Crystal; Space group; Functional; Magnetic moment per atom [μ_B/atom]
CaMg₂NiGe₃; C2/m; r2SCAN; 0.00